Simulation summary

triclinic Sn2Ge5Si5 [P1, no. 1], +0.75% shear strain between [010] and [001] / PW91 / strain energy E_s 0.167 meV per atom / τ 0.265 GPa
MnFeNi2 [Pmm2], -1.2% uniaxial strain along [100] / DFT (PBEsol) / net magnetization 1.18 μB/atom
tetragonal ordered Ge0.25Si0.75 [P-4m2, no. 115] / GW (G0W0 from PBE) / calculated minimum vertical band gap 1.149 eV
CsCl-type CoFe / MACE-MPA-0 (machine-learned potential) / modulus of rigidity (Hill average) 111.8 GPa / VRH-averaged elastic modulus E 285.3 GPa / single-crystal elastic constant C11 312.1 GPa / single-crystal elastic constant C12 162.6 GPa / single-crystal elastic constant C44 146.3 GPa / Poisson's ratio (Voigt–Reuss–Hill average) 0.276